DFT results

ordered GeTe0.75Se0.25, 2D sheet; SCAN (remark: doubtful: it includes the strain energy of another functional's geometry); energy of mixing from GeSe and GeTe as such sheets: 6.744 meV/atom